Simulation summary

AuFe2Ni (space group P4/mmm) by DFT (r2SCAN) -> magnetic moment 1.7 μB/atom
Ag5CuBr8 (space group I-4) by r2SCAN+rVV10 -> magnetic moment 0.1 μB/atom
CoCr3Te8 (space group C2/m) by r2SCAN+rVV10 -> magnetic moment 0.0 μB/atom
MgNiO6Te2 (space group C2/c) by r2SCAN+U -> magnetic moment 0.0 μB/atom